First-principles data

YFe₅ (F4̄3m, #216)
functional: r2SCAN
ΔEf: 0.09 eV/atom